Simulation summary

crystal	system	method	remark	result
cluster of 6 Cu atoms on the 2×1-reconstructed Ge(100) surface with one H adsorbed on each dimer atom	best structure from the search, no reaction with the substrate	rev-vdW-DF2	the same calculation in r2SCAN+rVV10 missed its lab check; an atom lies within the surface; includes the cost of raising sunken adatoms to the surface; a larger cell may hold a lower, longer shape; rests on an intact structure that is metastable against reacting with the surface	per-atom dissociation energy of the supported cluster into isolated adatoms 0.79 eV; E_(N−1) + E1 − EN (adsorbed clusters and isolated adatom) 1.03 eV
6-atom tungsten nucleus on α-cristobalite SiO2(101) bearing 4.9 single (non-geminal) silanols per nm²	best structure from the search, no reaction with the substrate	r²SCAN+rVV10	this method missed its lab check; may include a change of the surface itself; rests on an intact structure that is metastable against reacting with the surface	per-atom dissociation energy of the supported cluster into isolated adatoms 4.51 eV; E_(N−1) + E1 − EN (adsorbed clusters and isolated adatom) 5.78 eV; ΔE per atom relative to bulk metal 3.60 eV; average binding energy per atom of the supported cluster, free-atom reference (positive = bound) 4.75 eV; E_4 + E_2 − EN (adsorbed clusters, N the total number of atoms) 7.60 eV; E_3 + E_3 − EN (adsorbed clusters, N the total number of atoms) 8.68 eV
Sb_6/ML-WSe2 (ML = monolayer)	best structure from the search, no reaction with the substrate	r²SCAN+rVV10	this method missed its lab check	per-atom dissociation energy of the supported cluster into isolated adatoms 2.11 eV; E_(N−1) + E1 − EN (adsorbed clusters and isolated adatom) 2.58 eV; average binding energy per atom of the supported cluster, free-atom reference (positive = bound) 2.36 eV; E_4 + E_2 − EN (adsorbed clusters, N the total number of atoms) 1.35 eV; E_3 + E_3 − EN (adsorbed clusters, N the total number of atoms) 2.57 eV
a 2-atom Ta cluster on bare GaAs(110)	lowest form found, including any reaction with the surface	PBEsol	the same calculation in r2SCAN+rVV10 missed its lab check; may include a change of the surface itself; it reacts with the surface, and a lower structure may well be missing	per-atom dissociation energy of the supported cluster into isolated adatoms 1.11 eV; ΔE per atom relative to bulk metal 1.81 eV; average binding energy per atom of the supported cluster, free-atom reference (positive = bound) 7.12 eV
a 3-atom Pt cluster on bare tetragonal W2N(001), of the β-Mo2N type	lowest form found, unreacted with the surface	PBEsol	the same calculation in r2SCAN+rVV10 missed its lab check; a much lower form may have been missed; rests on an intact structure that is metastable against reacting with the surface; the surface is metastable, as it has a lower form; the flat form isn't level	per-atom dissociation energy of the supported cluster into isolated adatoms -0.28 eV; E_(N−1) + E1 − EN (adsorbed clusters and isolated adatom) 0.47 eV; ΔE per atom relative to bulk metal -0.14 eV
4-atom Au nucleus on a Cu(111) substrate	best structure from the search, no reaction with the substrate	PBEsol	the same calculation in r2SCAN+rVV10 missed its lab check; a larger cell may hold a lower, longer shape	per-atom dissociation energy of the supported cluster into isolated adatoms 0.17 eV; E_(N−1) + E1 − EN (adsorbed clusters and isolated adatom) 0.21 eV; ΔE per atom relative to bulk metal 0.24 eV; average binding energy per atom of the supported cluster, free-atom reference (positive = bound) 3.49 eV; E_2 + E_2 − EN (adsorbed clusters, N the total number of atoms) 0.46 eV
bismuth cluster (n = 4) on a bare TaN(100) substrate in the distorted cubic phase	best structure from the search, no reaction with the substrate	PBEsol	the same calculation in r2SCAN+rVV10 missed its lab check; a soft, vacancy-free slab, unlike the real crystal	per-atom dissociation energy of the supported cluster into isolated adatoms 0.37 eV; E_(N−1) + E1 − EN (adsorbed clusters and isolated adatom) 0.46 eV; average binding energy per atom of the supported cluster, free-atom reference (positive = bound) 3.33 eV; E_2 + E_2 − EN (adsorbed clusters, N the total number of atoms) 0.63 eV
Rh_3 cluster on the clean α-Al2O3(0001) surface	best structure from the search, no reaction with the substrate	r²SCAN+rVV10	this method missed its lab check; the flat form isn't level	per-atom dissociation energy of the supported cluster into isolated adatoms 1.05 eV; E_(N−1) + E1 − EN (adsorbed clusters and isolated adatom) 1.77 eV; ΔE per atom relative to bulk metal 2.63 eV; average binding energy per atom of the supported cluster, free-atom reference (positive = bound) 3.16 eV